First-principles data

## FeRuSi$_{4}$ [No. 51], periodic 2/2 multilayer
r2SCAN meta-GGA results
mean bond length at the Ru site for 8-fold coordination: 2.465 angstrom